Simulation summary

Within LAK with a full core hole on r2SCAN geometries, a hydroxyl's O at interstitial H (charge +1) in a-Ga-Zn-O (cation ratio Ga:Zn = 1:5) (remark: such values missed their lab check; a learned potential made the glass; some sites include a lasting rearrangement of the glass) is found to have a centre of gravity of the oxygen K-edge absorption spectrum over 528–548 eV, with 1 eV broadening and calibration to the measured peak of ZnO, averaged across 28 sites of 539.44 eV, a lowest of 28 site-resolved oxygen K-edge absorption centroids (taken from 528 to 548 eV, spectra broadened by 1 eV and calibrated to the experimental ZnO peak) of 539.01 eV, a highest O K-edge XAS centroid among 28 sites (528–548 eV window, 1 eV broadening, aligned to the experimental peak of ZnO) of 540.04 eV, a 1σ spread of the O K-edge absorption centroid over 28 sites of 0.25 eV, a centroid of the O K-edge X-ray absorption spectrum from 528 to 548 eV, broadened by 1 eV, aligned to the experimental peak of ZnO and averaged over the 5 O sites coordinated by 1 Ga and 2 Zn of 539.32 eV and a center of gravity of the O K-edge absorption from 528 to 548 eV (mean of the 19 sites coordinated to 3 Zn, 1 eV broadening, energy scale calibrated to the measured ZnO peak) of 539.47 eV.
Within r2SCAN on r2SCAN+rVV10 geometries, a C atom (bonded to 3 H and N; one of 2 alike) of intact adsorbed HNMe2 on amorphous HfO2 surface with F at an areal density of 6.7 atoms/nm² (surface coverage 0.84 nm⁻²) (remark: one small patch, and a learned potential made the glass; the surface is metastable, as it has a lower form; a bond of the surface opens) is found to have a Bader effective charge of carbon in the ground state of 0.29 e, a Bader charge of C with the core hole (hole charge included) of -0.78 e, an extra electrons in the adsorbate's Bader volumes with the core hole relative to the ground state (overestimate of charge transfer) of 0.10 and a highest minus lowest initial-state C 1s core-level shift (CLS) among like atoms of 0.13 eV.
Within G0W0@ωB97X-D3(BJ)//ωB97X-D3(BJ), gaseous As(NCO)3 (name: tris(isocyanato)arsine) is found to have a binding energy of the occupied level numbered 7 from the HOMO, degenerate sets counted once of 14.1 eV, a binding energy of the occupied level numbered 8 from the HOMO, degenerate sets counted once of 16.2 eV, a binding energy of the occupied level numbered 9 from the HOMO, degenerate sets counted once of 16.6 eV, a binding energy of the occupied level numbered 10 from the HOMO, degenerate sets counted once of 17.6 eV, a binding energy of the occupied level numbered 11 from the HOMO, degenerate sets counted once of 18.0 eV and a binding energy of the occupied level numbered 12 from the HOMO, degenerate sets counted once of 18.6 eV.
Ta diffusion along the Σ5(210)[001] STGB in fcc Ir was studied in PBEsol (remark: the same calculation in r2SCAN missed its lab check), where its sum of migration energy along [001] and any defect formation energy equals 3.17 eV, its sum of migration energy along [1-20] and any defect formation energy equals 3.23 eV, its change in diffusion activation energy from bulk to boundary (direction of lowest activation energy) equals -1.56 eV and its activation enthalpy of s·δ·D_gb relative to volume diffusion, lowest-energy direction equals -1.74 eV.
an isolated Co adatom on strained Pt(111) (in-plane ε_xx = ε_yy = −1.5%) was studied in transition-state theory on RPBE with r2SCAN+rVV10's prefactor (remark: not checked against measurements), where its hop frequency per pathway in the easiest direction at 25 °C equals 2.8e+09 s⁻¹, its hop frequency per pathway in the easiest direction at 100 °C equals 1.1e+10 s⁻¹ and its hop frequency per pathway in the easiest direction at 250 °C equals 4.9e+10 s⁻¹.
B_Si–B_C in zincblende silicon carbide (3C polytype, charge -1, C3v symmetry, local vibrational mode: the 2nd highest of 2, 2-fold degenerate, in a phonon gap) was studied in r2SCAN (remark: its lab check passed, but had no case like this), where its harmonic isotope shift for ¹¹B → ¹⁰B at both B atoms of the defect equals 5.3 cm-1.
the reaction Mo(CH2CHCHCH2)3* → Mo(CH2CHCHCH2)2* + CH2CHCHCH2* on Mo(110) precovered with 1.7 CH2CHCHCH2 per nm² (1.75 nm² cell) was studied in optB88-vdW//rev-vdW-DF2 (remark: the same calculation in rev-vdW-DF2 missed its lab check on clean surfaces' barriers; the barrier may be far too high, as the path may not begin at the reactant's lowest pose; a lower path, on which other bonds change too, may exist; only an estimate, as no saddle converged), where its energy barrier for the surface reaction from the adsorbed initial state equals 2.40 eV.
Within r2SCAN, diffusion of the Co vacancy along the Σ11 (113)[1-10] symmetric tilt grain boundary in fluorite CoSi2 (remark: not checked against measurements) is found to have a migration barrier along [1-10] of 2.06 eV.
an N dangling bond (back-bonded to two Ga and one Al) with added F near the Al2O3/Al0.25Ga0.75N(0001) interface (1.3 Å deep in Al0.25Ga0.75N, interface 2, N-face (000-1) Al0.25Ga0.75N/Al2O3) was studied in r2SCAN (remark: one site in one model; the site was built around H, so may be tight; a lower structure may be missing; the passivant doesn't stay bonded at the defect; the defect moves or rebonds away from this site; not checked against measurements), where its passivation reaction energy relative to F2 molecules, with the Fermi level at Al0.25Ga0.75N midgap (negative if exothermic) equals -2.06 eV and its defect passivation reaction energy from HF evolving 1/2 H2, exothermic negative, E_F at midgap of Al0.25Ga0.75N equals 0.76 eV.
CH3CH2CH2* on Al-terminated NiAl(100) was studied in rev-vdW-DF2, where its nearest-neighbour C_ads–Al_surf distance equals 2.01 Å and its d(C–C) in the adsorbate equals 1.53 Å.
Within r2SCAN, H_i–Ge_La in hexagonal lanthanum oxide (space group #164) (C1-symmetric defect with net charge +2) is found to have a H–O bond length at the defect of 0.974 Å, a H···O distance from the defect H atom to the nearest acceptor it points toward of 1.936 Å and a net spin magnetic moment of 0 μB.
Decohesion at a (0001) layer of indium atoms substituting for ruthenium in ruthenium (space group #194) (Γ_In = 3.95 nm⁻² (1 per 4 primitive 2D cells), cell charge q = 0, cleaved between atomic planes spaced by 2.13 Å) was studied in r2SCAN (remark: r2SCAN probably overstates the clean faces' magnetism), where its rigid decohesion energy at an opening of 2.2 Å equals 4.335 J/m² and its rigid separation energy in the large-separation limit equals 4.733 J/m².
Within r2SCAN ΔSCF on r2SCAN+rVV10 geometries, an O atom (bonded to C; 2.9 Å above the adsorbate-free surface's top heavy atom; one of 2 alike) of intact adsorbed W(CO)6 on clean m-ZrO2(-111) (surface coverage 0.75 nm⁻²) (remark: its lab check passed, but had no case like this) is found to have a binding energy E_b of the oxygen 1s level with respect to the vacuum level of the surface without adsorbates (calibrated to one measured line) of 538.12 eV, an O 1s core-level shift with respect to the substrate line of 2.97 eV, an O 1s XPS shift due to initial-state effects, measured from the substrate's own peak of 2.20 eV and an O 1s XPS shift due to final-state effects, measured from the substrate's own peak of 0.77 eV.
Within rev-vdW-DF2, H at a subsurface interstitial site of Si-terminated Mo3Si(110) (weakest-bound of 7 H_ads per cell (10.3 nm⁻²) taken to its lowest-energy H_sub site ≤ 2.15 Å deep, the rest remaining H_ads) is found to have a ν_min(H) (lowest of 3 modes, fixed host) of 1115 cm-1, a H vib. freq. (fixed host, 2nd highest of 3 modes) of 1180 cm-1 and a highest of three vibrational eigenfrequencies with only the H atom free to move of 1367 cm-1.
H_i–Cl_Se in zincblende zinc selenide (space group #216) (ground-state structure at each charge state q) was studied in HSE06 (remark: not checked against measurements), where its hydrostatic strain-induced shift in formation energy for charge state q = 0 at ΔV/V = -1.5% equals 29 meV, its hydrostatic strain-induced shift in formation energy for charge state q = 0 at ΔV/V = +1.5% equals -32 meV, its formation energy shift for q = 0 under -2% in-plane biaxial strain on (001), energetically preferred orientation equals -105 meV, its formation energy shift for q = 0 under +2% in-plane biaxial strain on (001), energetically preferred orientation equals -98 meV, its E_form(ε = -1%) − E_form(ε = 0), uniaxial σ ∥ [110], q = 0, lowest-energy orientation equals -53 meV and its E_form(ε = +1%) − E_form(ε = 0), uniaxial σ ∥ [110], q = 0, lowest-energy orientation equals -29 meV.
Within r2SCAN, an extra Mo atom in amorphous ZrO2 (charge +3, mean over cells' lowest sites) (remark: this method missed its lab check; a learned potential made the glass) is found to have a first-neighbour distance of the Mo atom of 2.01 Å.
Within DD-PBE0, the fluorine-on-oxygen substitutional defect in amorphous indium-gallium-zinc oxide (In:Ga:Zn molar ratio of 3:1:1) (where the host O had one 1.87 Å bond to Ga and three bonds to In of 2.18, 2.25 and 2.30 Å) (remark: a learned potential made the glass; not checked against measurements; one site in one model) is found to have a Fermi level, counted upwards from the conduction band minimum, at which the ion takes two electrons and parts into a neutral O vacancy and a distant ion (charge +1) of 0.46 eV.
Pb at the coincidence interface of Cu(111) with β-Si3N4(0001) (one solute atom per 0.50 nm², matched at 9:1 surface cells, rotated by 0°, Si3N4 strained by -0.3% and -0.3%) was studied in RPBE (remark: the same calculation in r2SCAN missed its lab check; an idealized interface, with no sites tried inside the Si3N4; the conductor would break within itself first; the fracture surfaces are metastable; includes a transfer of charge that parted faces wouldn't have), where its Rice-Wang change in work of separation per solute atom, solute on the Si3N4 fracture surface (negative if embrittling) equals -1.38 eV.
Within r2SCAN on r2SCAN+rVV10 geometries, the reaction Si-O + H2 → Si-H + H-O of one molecule with one Si-O bond in bond-switching model of amorphous SiO2 at normal density (attack at the Si of one SiO4 unit, 1.61 Å bond taken as typical, leaving O shared by 2 Si with a bridging angle of 146°) (remark: not checked against measurements; the glass is a bond-switching model) is found to have a reactant complex energy with respect to the isolated molecule and the empty glass of 0.17 eV.
Randomly distributed Zr_Sc substitutional defects in scandium trialuminide (space group #221) (48% of Sc sites, equivalent to 12.0 per 100 total lattice sites) was studied in r2SCAN on PBEsol geometries, where its Fermi-level DOS per atom equals 0.29 states/(eV atom).
Within ωB97X-D3(BJ), the gas-phase protonolysis TS for Ru(OH)Cl3 + H2O → Ru(OH)2Cl2 + HCl (singlet pathway) is found to have a r(H–Cl) for the bond being formed of 1.58 Å and a MBO of the forming H–Cl bond of 0.51.
Within rev-vdW-DF2, the band of the symmetric C-H stretch of CH3 bonded to C (one mode per cell) at the reacting site after the step N-H* + Ru(EtCp)(dmpd) → N-Ru(EtCp)* + Hdmpd (dmpd = 2,4-dimethylpentadienyl) on (0001) surface of β-Si3N4 bearing 6.0 NH2 and 6.0 NH per square nanometer (computational cell 1.5 nm² in area) (remark: not checked against measurements; the product may have lower forms) is found to have a per-cell infrared absorption intensity for light polarized normal to the surface of 0.1 km/mol.
A Si atom (in Cl3Si; bonded to 3 Cl, and to P of the surface) of the adsorbed product of the step Si2Cl6 → SiCl3* + SiCl3* (SiCl3 = trichlorosilyl) on InP(110) (clean surface) (surface coverage 0.68 nm⁻²) was studied in HSE06 ΔSCF on r2SCAN+rVV10 geometries (remark: not checked against measurements; the product may have lower forms), where its Si 2p3/2 BE shift (reference: Si attached to Si and 3 Cl in Si2Cl6 vapor) equals -1.29 eV.
H_i–N_O in rocksalt magnesium oxide (charge -1, spin 1/2, about Cs symmetry, nucleus: O with 1 H at 1.92 Å and 6 Mg at 2.04 to 2.25 Å, 1.92 Å from the atom with the most spin) was studied in DD-PBE0 on HSE06 geometries (remark: this charge is never the stable one), where its ¹⁷O isotropic hyperfine coupling constant equals -91.2 MHz, its anisotropic ¹⁷O hyperfine coupling constant b (A∥ = a + 2b) equals -19.1 MHz, its ¹⁷O quadrupole coupling constant equals -0.34 MHz and its Voronoi spin population of the atom equals 0.112 electrons.
V_Al–O_As in B3 aluminum arsenide (charge -2, C3v symmetry, local vibrational mode: the 3rd highest of 4, in a phonon gap) was studied in HSE06 at r2SCAN's lattice (remark: its lab check passed, but had no case like this), where its ω_harm (64-site cell, 1 k-point) equals 269 cm-1.
An O atom (bonded to 2 Ga and 1 Zn; 4.00 Å from the defect) at interstitial H (charge -1; as H on metal; nearest metals Ga at 1.5 Å, Zn at 2.1 Å, Ga at 2.7 Å, Zn at 2.9 Å and Ga at 3.1 Å) in a-Ga-Zn-O (cation ratio Ga:Zn = 1:1) was studied in HSE06 on r2SCAN geometries (remark: such values missed their lab check; a learned potential made the glass; usually not the lowest form at this charge; includes a lasting rearrangement of the glass), where its C_Q(¹⁷O) equals 5.68 MHz.
a substrate-free Hf0.5Zr0.5O2 film 8 cation layers thick, cut parallel to the (110) plane of the monoclinic P21/c crystal (alternating Hf/Zr layers, coverage of 3 HF per 38 Å² surface cell on each side) was studied in r2SCAN+rVV10 (remark: not checked against measurements; sensitive to the arrangement of H), where its distance between cation planes 1 and 2, counting from the side with the higher vacuum potential equals 1.578 Å, its distance between cation planes 2 and 3, counting from the side with the higher vacuum potential equals 2.063 Å, its distance between cation planes 3 and 4, counting from the side with the higher vacuum potential equals 1.549 Å, its distance between cation planes 4 and 5, counting from the side with the higher vacuum potential equals 2.086 Å, its distance between cation planes 5 and 6, counting from the side with the higher vacuum potential equals 1.548 Å and its distance between cation planes 6 and 7, counting from the side with the higher vacuum potential equals 2.064 Å.
Within r2SCAN, germanium telluride (space group #160) (polar rhombohedral structure, in uniaxial strain normal to (0001), lateral lattice held) is found to have a separation of the germanium–tellurium neighbours most extended by the load at 13.5% applied tensile strain of 3.655 Å, a separation of the germanium–tellurium neighbours most extended by the load at 15% applied tensile strain of 3.698 Å, a separation of the germanium–tellurium neighbours most extended by the load at 18% applied tensile strain of 3.780 Å, a separation of the germanium–tellurium neighbours most extended by the load at 21% applied tensile strain of 3.863 Å and a separation of the germanium–tellurium neighbours most extended by the load at 24% applied tensile strain of 3.949 Å.
HfSSe over SnS2 (Se, Hf and S planes from the bottom up) at the AbC AbC/AbC BcA midpoint stacking (site letters run upward, cations lowercase and anions uppercase, layers constrained to equal in-plane lattice constants) was studied in rev-vdW-DF2 (remark: not checked against measurements; sensitive to the choice of valence shells), where its E − E(AbC AbC) equals 24.98 meV per unit cell and its vertical separation between the closest atomic planes of neighboring layers equals 3.130 Å.
Within one-shot HSE06 on r2SCAN+rVV10 orbitals and geometries, a freestanding ZrO2 membrane with (001) faces and 6 cation layers, derived from the polar oIII polymorph (Pca2_1) (c-axis polarization, 1×2 cell (53 Å²) containing 1 O vacancy and 1 Be in place of Zr, the dopants in the outermost cation plane on the P+ side, with 2 OH⁻ adsorbed on P+ and 2 H⁺ on P−) (remark: the same calculation in r2SCAN+rVV10 missed its lab check; includes a lasting rearrangement of the host; includes a rearrangement of a face with the dopants in the middle) is found to have a Be segregation energy relative to the film centre, negative when favourable of -0.363 eV per Be.
a shorted Hf0.5Zr0.5O2 FeCAP (Pca21 phase, (001) orientation) with RuAl(110) on both sides (8 cation planes thick, ordered alloy, CsCl-type RuAl strained to fit the film, abrupt single-domain model, polarization counted from cubic fluorite, with 1/2 O removed and 1/2 F added for each outermost cation at its top interface, polarized away from the top interface) was studied in RPBE on r2SCAN+rVV10 geometries (remark: not checked against measurements), where its out-of-plane electric field in the film (negative when opposite to the polarization) equals 1.0 MV/cm.
the reaction 2 HfCp2Cl2(g) + 1/2 H2(g) + 2 SiH4(g) → HfSi2(s) + HfCl4(g) + 17/2 C2H2(g) + 3 CH4(g) was studied in optB88-vdW//rev-vdW-DF2 (remark: this method missed its lab check, putting depositions too far uphill), where its electronic energy change of the reaction, ΔE equals 17.02 eV, its Gibbs free energy of reaction at 200 °C and 1 bar partial pressure of each gas equals 10.24 eV, its Gibbs free energy of reaction at 300 °C and 1 bar partial pressure of each gas equals 8.89 eV and its Gibbs free energy of reaction at 400 °C and 1 bar partial pressure of each gas equals 7.53 eV.